{"formula": "KNa3Au2Sb2", "sg": "Pm", "xc": "HSE06", "calculated smallest valence-to-conduction band separation at the same k-point [eV]": 1.04, "calculated E_g^SOC [eV]": 0.68, "calculated smallest same-k valence-to-conduction gap with SOC [eV]": 0.94}
{"formula": "Li3CrO4Cl", "sg": "P4/nmm", "xc": "r²SCAN", "calculated smallest valence-to-conduction band separation at the same k-point [eV]": 2.84}
{"formula": "Gd3CuSnS7", "sg": "P63", "xc": "HSE06", "calculated smallest valence-to-conduction band separation at the same k-point [eV]": 2.56, "calculated E_g^SOC [eV]": 2.56}
{"formula": "K3PaS8", "sg": "I-42m", "xc": "HSE06", "calculated smallest valence-to-conduction band separation at the same k-point [eV]": 2.72, "calculated E_g^SOC [eV]": 2.49, "calculated smallest same-k valence-to-conduction gap with SOC [eV]": 2.52}
{"formula": "Cs3RbRu2O8", "sg": "P-3m1", "xc": "HSE06", "calculated smallest valence-to-conduction band separation at the same k-point [eV]": 2.67}
{"formula": "AuInGeSe3", "sg": "Cmcm", "xc": "r²SCAN", "calculated smallest valence-to-conduction band separation at the same k-point [eV]": 0.62, "calculated E_g^SOC [eV]": 0.57}
{"formula": "Rb5IrO6", "sg": "C2/m", "xc": "HSE06", "calculated smallest valence-to-conduction band separation at the same k-point [eV]": 1.02}
{"formula": "Mg2Pt3O8", "sg": "R-3m", "xc": "HSE06", "calculated smallest valence-to-conduction band separation at the same k-point [eV]": 3.57, "calculated E_g^SOC [eV]": 3.55, "calculated smallest same-k valence-to-conduction gap with SOC [eV]": 3.60}
{"formula": "Zr2ON2", "sg": "P1", "xc": "HSE06", "calculated smallest valence-to-conduction band separation at the same k-point [eV]": 2.92, "calculated E_g^SOC [eV]": 2.76}
{"formula": "CsGd2Cu3S5", "sg": "Cmcm", "xc": "r²SCAN", "calculated smallest valence-to-conduction band separation at the same k-point [eV]": 1.74}
{"formula": "C11H9F2NO3", "sg": "P21", "xc": "HSE06", "calculated smallest valence-to-conduction band separation at the same k-point [eV]": 5.67, "calculated E_g^SOC [eV]": 5.65}
{"formula": "RbNiUTe3", "sg": "P21/m", "xc": "HSE06", "calculated smallest valence-to-conduction band separation at the same k-point [eV]": 0.85}
{"formula": "CaMg2SnCl8", "sg": "P2/m", "xc": "HSE06", "calculated smallest valence-to-conduction band separation at the same k-point [eV]": 4.45, "calculated E_g^SOC [eV]": 4.25, "calculated smallest same-k valence-to-conduction gap with SOC [eV]": 4.32}
{"formula": "Rb3LiNp2S6", "sg": "C2/m", "xc": "HSE06", "calculated smallest valence-to-conduction band separation at the same k-point [eV]": 2.53}
{"formula": "HoGaO3", "sg": "Pnma", "xc": "HSE06", "remark": "4f levels left out", "calculated smallest valence-to-conduction band separation at the same k-point [eV]": 5.81}
{"formula": "MgNi2WO6", "sg": "R3", "xc": "HSE06", "calculated smallest valence-to-conduction band separation at the same k-point [eV]": 3.83, "calculated E_g^SOC [eV]": 3.70}